- PbO-type iron(II) telluride, neutral iron interstitial (Fe_i), 32-atom host supercell, Te-rich regime: r2SCAN meta-GGA (remark: doubtful: it includes the strain energy of another functional's geometry) defect formation enthalpy ΔHf 0.1 eV
- tetragonal PtBaSi3 (I4mm, No. 107), neutral carbon interstitial (C_i), 25-atom cell, μi = μi(pure element): DFT (PBE) (remark: doubtful: it includes the strain energy of another functional's geometry) defect formation enthalpy ΔHf 1.5 eV
- cubic Hf4CN3 (Pm-3m, No. 221), neutral nitrogen antisite on the carbon site (N_C), 32-atom cell, μi = μi(pure element): PET-OMat-S (machine-learned potential) defect formation enthalpy ΔHf -1.4 eV
- trigonal ZrSSe (P3m1, No. 156), neutral selenium vacancy (V_Se), 27-atom cell, μi = μi(pure element): PET-OMat-S (machine-learned potential) (remark: doubtful: it includes the strain energy of another functional's geometry) defect formation enthalpy ΔHf 2.3 eV
- triclinic Zr3HfS8 (P1, No. 1), neutral zirconium vacancy (V_Zr) (site 1 of 3), 24-atom cell, μi = μi(pure element): DFT (PBEsol) defect formation enthalpy ΔHf 7.2 eV
- rhombohedral CuCrSe2 (copper chromium diselenide) (R3m, No. 160), neutral selenium vacancy (V_Se) (6-fold site), 28-atom cell, μi = μi(pure element): DFT (PBE) (remark: doubtful: it includes the strain energy of another functional's geometry) defect formation enthalpy ΔHf 0.5 eV
- ZnMgSeTe (P3m1), neutral Te interstitial, 36-atom cell, from the pure elements: rSCAN (remark: doubtful: it includes the strain energy of another functional's geometry) defect formation enthalpy ΔHf 1.1 eV
- C11b molybdenum disilicide, neutral silicon vacancy (V_Si), 27-atom host supercell, Si-rich regime: DFT (PBEsol) defect formation enthalpy ΔHf 3.4 eV